With r2SCAN meta-GGA, we obtain for NaLuPt6Ag2B2 (Amm2) a volume of 15.7 Å³/atom.
With r2SCAN+rVV10, we obtain for HgCdBe2Te4 (I-4) a theoretical minimum vertical gap between the valence and conduction bands of 1.55 eV.
With r2SCAN+rVV10, we obtain for monoclinic CuMoO4 (copper molybdate) (P2_1/m, no. 11) a magnetic moment per atom of 0.00 μB per atom.
Calculations on tetragonal intermetallic TiHg2 (I4/mmm, no. 139) with r2SCAN meta-GGA yield a largest atomic magnetic moment of 1.14 μ_B, a J_s of 0.00 T, an abs((N_↑ − N_↓)/(N_↑ + N_↓)) at E_F of 0.00 % and a FM stabilisation energy against the most favourable competing order of -4 meV per magnetic atom.
Calculations on a (10-10)-oriented surface of rhombohedral sodium aluminum telluride (Na3Al13Te20) (R3, no. 146) with r2SCAN+rVV10 yield a surface energy per unit area of 0.35 J m⁻².
Calculations on tetragonal intermetallic Ni2CuAl (P4/mmm, no. 123) with r2SCAN meta-GGA yield a volume of 11.2 Å³/atom.
With r2SCAN meta-GGA, we obtain for tetragonal Bi4Re16Ta14Ti4Li (P4/mmm, no. 123) a volume of 17.8 Å³/atom.
Calculations on tetragonal magnesium cadmium oxide (MgCd4O5) (I4/m, no. 87) with r2SCAN meta-GGA yield a G of 60 GPa and a Young modulus of 159 GPa.
With r2SCAN meta-GGA, we obtain for tetragonal yttrium scandium titanium germanide (Y2ScTiGe2) (P4_2/mmc, no. 131) an E_f of -0.82 eV atom⁻¹.
Calculations on tetragonal intermetallic Mn6Ga2Al5Sn (P4/nmm, no. 129) with r2SCAN meta-GGA yield an E_f of -0.24 eV atom⁻¹.
Calculations on tetragonal cerium cobalt phosphide (CeCo2P2) (P4/nmm, no. 129) with r2SCAN meta-GGA (remark: the magnetic order is undecided) yield a largest atomic magnetic moment of 0.98 μ_B, a J_s of 0.00 T, an abs((N_↑ − N_↓)/(N_↑ + N_↓)) at E_F of 0.00 % and a FM stabilisation energy against the most favourable competing order of -2 meV per magnetic atom.
With r2SCAN+rVV10, we obtain for a (1 1 0)-oriented surface of tetragonal intermetallic PtTlPb (P4/mbm, no. 127) a work function φ of 4.05 eV.